Task: estimate the r²SCAN+rVV10 result for a Pca2_1 ZrO₂ (100) slab in vacuum (6 cation layers) (polarization axis c, 1×2 in-plane supercell, no surface passivation, 2 Zr replaced by Lu plus 1 O vacancy per 51 Å², substitution one cation layer below the outermost) (remark: not checked against measurements; the doped film is only metastable; the k-mesh can miss a band edge; 4f levels left out).
Answer: ionisation energy at the face closer to the dopants 7.24 eV, ionization energy (IE) on the side opposite the dopants 7.58 eV, E_EA at the dopant-side face 3.45 eV, depth of the conduction band minimum below the vacuum level of the far face 3.79 eV and computed band gap (counting any surface states) 3.80 eV

Q: What does r²SCAN+rVV10 give for a substrate-free Hf₀.₅Zr₀.₅O₂ film 6 cation layers thick, cut parallel to the (001) plane of the monoclinic P21/c crystal (planes alternating Hf and Zr, 2×1 in-plane supercell, unpassivated, 1 Be substituting Hf plus 1 O vacancy per 53 Å² surface cell, dopants mid-film) (remark: not checked against measurements; the k-mesh can miss a band edge)?
A: The ionisation potential at the surface with the higher vacuum level before doping is 8.14 eV, the ionisation potential at the surface with the lower vacuum level before doping is 7.34 eV, the EA on the side with the higher vacuum level before dopant incorporation is 4.13 eV, the E_A at the face with the lower vacuum level prior to doping is 3.33 eV and the computed band gap (counting any surface states) is 4.01 eV.